Simulation summary

Gd₃CTeBr₂ (space group I4₁22) by r2SCAN+rVV10 → density 7.13 g/cm³, energy above competing phases 89 meV/atom, cohesive energy 5.15 eV/atom, states at Fermi level 0.28 per eV per atom
ordered K₀.₅Li₀.₅BeF₃ (space group C2/c) by DFT (r2SCAN) → density 2.67 g/cm³, energy above competing phases 10 meV/atom, cohesive energy 4.90 eV/atom
BiHgOBr (space group P4/nmm) by r2SCAN+rVV10 → density 9.10 g/cm³, energy above competing phases 39 meV/atom, cohesive energy 2.84 eV/atom
K₂Ag₄Cr₃O₁₂ (space group C2/m) by r2SCAN+U → density 4.58 g/cm³, energy above competing phases 15 meV/atom
TiVNiBe (space group F4̄3m) by DFT (r2SCAN) → density 5.61 g/cm³, cohesive energy 4.67 eV/atom, states at Fermi level 0.04 per eV per atom
AgAl₃Te₅ (space group Cc) by DFT (r2SCAN) → density 4.85 g/cm³, energy above competing phases 8 meV/atom, cohesive energy 3.28 eV/atom
valentinite (Sb₂O₃) by r2SCAN+rVV10 → density 5.94 g/cm³, energy above competing phases -35 meV/atom, cohesive energy 4.28 eV/atom [experimental value: density = 5.7 g/cm³ (orthorhombic, approximate); Sb2O3 (phase not stated): cohesive energy = 4.14 eV per atom (heats of formation)]
BaMn₂Sb₂ (space group I4/mmm) by r2SCAN+rVV10 → density 5.91 g/cm³, energy above competing phases -92 meV/atom, cohesive energy 3.69 eV/atom